Simulation summary

Calculations on the transition state of the gas-phase silylation Sc(Me-amd)Cp2 + SiH4 → Sc(Me-amd)(SiH3)Cp + CpH (singlet path; Me-amd: N,N'-dimethylacetamidinate) with ωB97X-D3(BJ) yield a magnitude of the imaginary frequency of 283 cm-1, a Sc-H distance (additional bond between the two reactants) of 2.08 Å, a Sc-H Mayer bond order (additional bond between the two reactants) of 0.13 and a total Hirshfeld charge on the first reactant's atoms of 0.21 e.

Calculations on the transition state in the aqueous cleavage of the Hf-O bond of Hf(OH)3-OY(OH)2(H2O) (a cluster model of doped or mixed HfO2) by OH⁻ (3 further explicit waters, etchant at 1 mol/L, hydrolysis; at this point: Hf-O breaks) with B3LYP-D4/C-PCM yield a magnitude of the imaginary frequency of 74 cm-1.

With ωB97X-D3(BJ), we obtain for the TS for the abstraction VCl$_4$ + CH$_3$ → VCl$_3$ + CH$_3$Cl in the gas phase (triplet path) a magnitude of the imaginary frequency of 540 cm-1, a V-C distance (additional bond between the two reactants) of 3.83 Å, a V-C Mayer bond order (additional bond between the two reactants) of 0.15, a total Hirshfeld charge on the first reactant's atoms of -0.09 e and a net spin population on the first reactant's atoms of 1.23.

With ωB97X-D3(BJ), we obtain for the transition state for the gas-phase abstraction reaction IrH(CO)$_4$ + O → Ir(CO)$_4$ + OH (triplet path) a magnitude of the imaginary frequency of 155 cm-1, a total Hirshfeld charge on the first reactant's atoms of 0.06 e and a net spin population on the first reactant's atoms of 0.20.

Calculations on the transition state of the gas-phase ligand exchange TaI5 + Al(N(CH3)2)3 → Ta(N(CH3)2)I4 + Al(N(CH3)2)2I (singlet path, step 2 of 2) with ωB97X-D3(BJ) yield a magnitude of the imaginary frequency of 54 cm-1 and a total Hirshfeld charge on the first reactant's atoms of -0.12 e.

Calculations on the TS for the abstraction MoCl$_4$ + SiCl$_3$ → MoCl$_3$ + SiCl$_4$ in the gas phase (quartet path) with ωB97X-D3(BJ) yield a magnitude of the imaginary frequency of 140 cm-1, a Mo-Si distance (additional bond between the two reactants) of 2.81 Å, a Mo-Si Mayer bond order (additional bond between the two reactants) of 0.38, a total Hirshfeld charge on the first reactant's atoms of -0.05 e and a net spin population on the first reactant's atoms of 2.73.

With ωB97X-D3(BJ), we obtain for the transition state of the gas-phase protolysis MoCp2Cl2 + N2H4 → Mo(NH2NH)CpCl2 + CpH (triplet path, step 1 of 2) a magnitude of the imaginary frequency of 148 cm-1, a total Hirshfeld charge on the first reactant's atoms of -0.36 e and a net spin population on the first reactant's atoms of 1.96.

Calculations on the transition state of the gas-phase oxidative addition CuCp + SiH2Cl2 → Cu(SiH2Cl)CpCl (singlet path) with ωB97X-D3(BJ) yield a magnitude of the imaginary frequency of 80 cm-1 and a total Hirshfeld charge on the first reactant's atoms of 0.14 e.

With ωB97X-V, we obtain for the first-order saddle point along the gas-phase silylation pathway from ReCl$_5$ + Si$_2$H$_6$ to Re(SiH$_3$)Cl$_4$ + SiH$_3$Cl (triplet path) a magnitude of the imaginary frequency of 286 cm-1, a Re-H distance (additional bond between the two reactants) of 1.78 Å, a Re-H Mayer bond order (additional bond between the two reactants) of 0.45, a total Hirshfeld charge on the first reactant's atoms of -0.13 e and a net spin population on the first reactant's atoms of 1.58.

With ωB97X-D3(BJ), we obtain for the transition state of the gas-phase protolysis Ir(acac)(CO)2 + CH3SH → Ir(CH3S)(CO)2 + Hacac (singlet path; Hacac: acetylacetone (enol), acac: acetylacetonate) a magnitude of the imaginary frequency of 847 cm-1 and a total Hirshfeld charge on the first reactant's atoms of -0.11 e.

With ωB97X-D3(BJ), we obtain for the transition state of the gas-phase abstraction Co(acac)2 + CH3 → Co(CH3C(O)CHC(CH2)O)(acac) + CH4 (quintet path; acac: acetylacetonate) a magnitude of the imaginary frequency of 1641 cm-1, a total Hirshfeld charge on the first reactant's atoms of -0.02 e and a net spin population on the first reactant's atoms of 3.45.

Calculations on the transition state of the gas-phase abstraction Rh(MeCp)(chd) + Br → Rh(cyclo[CH2CHCHCHCHCH])(MeCp) + HBr (doublet path; chd: 1,3-cyclohexadiene) with ωB97X-D3(BJ) yield a magnitude of the imaginary frequency of 805 cm-1, a total Hirshfeld charge on the first reactant's atoms of 0.25 e and a net spin population on the first reactant's atoms of 0.74.

With ωB97X-D3(BJ), we obtain for the SiCl$_3$I + HI → SiCl$_2$I$_2$ + HCl TS (protolysis, gas phase) (singlet path) a magnitude of the imaginary frequency of 405 cm-1 and a total Hirshfeld charge on the first reactant's atoms of 0.03 e.

Calculations on the saddle point of the gas-phase Ga(CH$_3$)$_3$ + CH$_3$C(O)OH → Ga(CH$_3$C(O)O)(CH$_3$)$_2$ + CH$_4$ protolysis step (singlet path) with ωB97X-D3(BJ) yield a magnitude of the imaginary frequency of 1189 cm-1 and a total Hirshfeld charge on the first reactant's atoms of 0.02 e.

With ωB97X-D3(BJ), we obtain for the transition state of the gas-phase reaction Hf(MeCp)2(CH3)2 + Si(O)(OSiH3)2 → Hf(OSi(OSiH3)2(cyclo[C(CH3)CHCHCHCH]))(MeCp)(CH3)2 (singlet path; second reactant: a molecular model of a silanone, which is an Si=O; surface modeled: silica) a magnitude of the imaginary frequency of 119 cm-1 and a total Hirshfeld charge on the first reactant's atoms of -0.04 e.